Mg15Mn [P-6m2]
functional: r2SCAN
nearest neighbours (Mg–Mn): 3.07 Å
nearest neighbours (Mg–Mg): 3.10 Å

Sr2Ir4GaSn3 [P-4m2, No. 115]
functional: r2SCAN
nearest neighbours (Ir–Ga): 2.61 Å
nearest neighbours (Ir–Sn): 2.61 Å
nearest neighbours (Sr–Sn): 3.40 Å

Ti2CuAl [P4/mmm, No. 123]
functional: r2SCAN
nearest neighbours (Ti–Cu): 2.70 Å
nearest neighbours (Al–Al): 2.80 Å

Rb3GdP2S8 [P2_1, No. 4]
functional: r2SCAN+rVV10
nearest neighbours (P–S): 2.01 Å
nearest neighbours (Gd–S): 2.82 Å
nearest neighbours (Rb–S): 3.26 Å